Simulation summary

With PBEsol, we obtain for trigonal RhAgNiAl5 (P3m1) an electronic density of states near the Fermi level (within about 0.2 eV) of 0.234 states/eV per atom.

Calculations on tetragonal Cs2RbNbOF5 (I4mm) with LDA yield an electronic density of states near the Fermi level (within about 0.2 eV) of 0.536 states/eV per atom.